Calculations on a (100)-oriented HfScSb surface (P4/nmm, #129) (outermost layer HfScSb, subsurface HfScSb) with r2SCAN meta-GGA yield a workfunction of 3.8 eV. Calculations on a (011)-oriented GaNi2Tm6 surface (Immm, #71) (outermost layer Ga, subsurface Tm) with r2SCAN meta-GGA yield a workfunction of 3.5 eV. With r2SCAN meta-GGA, we obtain for a (110)-oriented antiperovskite AlTi3N surface (outermost layer TiAlN, subsurface 2 Ti) a workfunction of 3.6 eV. Calculations on a (110)-oriented W3P surface (I-42m, #121) (outermost layer W, subsurface 2 W) with r2SCAN meta-GGA yield a workfunction of 4.2 eV. Calculations on a (100)-oriented RhNbSi surface (Pnma, #62) (outermost layer a half layer of Nb, subsurface Nb) with r2SCAN meta-GGA yield a workfunction of 3.6 eV. With r2SCAN meta-GGA, we obtain for a (111)-oriented AlVNi2 surface (Fm-3m, #225) (outermost layer a half layer of Al, subsurface Ni) a workfunction of 4.6 eV. Calculations on a (11-20)-oriented AgCaP surface (P-62m, #189) (outermost layer a half layer of Ag, subsurface 2 Ag) with r2SCAN meta-GGA yield a workfunction of 4.6 eV. With r2SCAN meta-GGA, we obtain for the (0001) surface of Ta4C3 (R3m) (ending in Ta over C) a workfunction of 5.0 eV. With r2SCAN meta-GGA, we obtain for a (001)-oriented Ta2YN4 surface (Cmcm, #63) (outermost layer YN, subsurface N) a workfunction of 1.7 eV. With r2SCAN meta-GGA, we obtain for a (101)-oriented L10 ZnPt surface (P4/mmm, #123) (outermost layer ZnPt, subsurface ZnPt) a workfunction of 5.0 eV. Calculations on a (100)-oriented Sc5As2Se surface (Pnma, #62) (outermost layer a half layer of Sc, subsurface 2 As) with r2SCAN meta-GGA yield a workfunction of 3.1 eV. With r2SCAN meta-GGA, we obtain for the (0001) surface of PuRu3B2 (P6/mmm) (ending in 3 Ru over PuB2) a workfunction of 4.3 eV. With r2SCAN meta-GGA, we obtain for a (10-11)-oriented Fe6Si surface (R-3m, #166) (outermost layer a half layer of Si, subsurface Fe) a workfunction of 4.3 eV. With r2SCAN meta-GGA, we obtain for a (0001)-oriented Co3TmB2 surface (P6/mmm, #191) (outermost layer TmB2, subsurface 3 Co) a workfunction of 3.3 eV. Calculations on a (111)-oriented MnCo2Ge surface (Fm-3m, #225) (outermost layer Mn, subsurface Co) with r2SCAN meta-GGA yield a workfunction of 4.1 eV. With r2SCAN meta-GGA, we obtain for the (100) surface of YbPb (P4/mmm) (ending in half a plane of Yb over Pb) a workfunction of 3.0 eV. With r2SCAN meta-GGA, we obtain for the (110) surface of TaCr2 (Fd-3m) (ending in half a plane of Cr over TaCr) a workfunction of 4.4 eV. With r2SCAN meta-GGA, we obtain for a (100)-oriented Mg2B25 surface (P-4n2, #118) (outermost layer a half layer of B, subsurface Mg2B) a workfunction of 3.6 eV. Calculations on a (0001)-oriented Ti4AlN3 surface (P63/mmc, #194) (outermost layer Ti, subsurface N) with r2SCAN meta-GGA yield a workfunction of 4.8 eV. With r2SCAN+rVV10, we obtain for a (110)-oriented Cr2ZnTe4 surface (Fd-3m, #227) (outermost layer ZnCrTe2, subsurface Te) a workfunction of 4.9 eV. With r2SCAN meta-GGA, we obtain for a (001)-oriented Sc2SbSe surface (Pmmn, #59) (outermost layer Se, subsurface 2 Sc) a workfunction of 3.6 eV. Calculations on the (10-11) surface of CuGeAsS (R3m) (ending in As over Ge) with r2SCAN meta-GGA yield a workfunction of 5.6 eV. Calculations on the (10-11) surface of Sc8CO3N3 (R-3m) (ending in 4 Sc over CON2) with r2SCAN meta-GGA yield a workfunction of 4.3 eV. Calculations on the (100) surface of Rb2PdI6 (Fm-3m) (ending in half a plane of Rb over I) with r2SCAN+rVV10 yield a workfunction of 4.8 eV.